{"compound": "LiSrSb", "space_group": "P6₃/mmc, No. 194", "method": "r2SCAN+rVV10", "energy of formation [eV/atom]": -1.1}
{"compound": "Sn4P3S", "space_group": "Pm-3m", "method": "PBEsol", "energy of formation [eV/atom]": -0.1}
{"compound": "Zr₄Nb₅WAl₂", "space_group": "Amm2, No. 38", "method": "r²SCAN", "energy of formation [eV/atom]": -0.1}
{"compound": "Ta9O21(PO4)", "space_group": "I-4", "method": "HSE06", "energy of formation [eV/atom]": -2.9}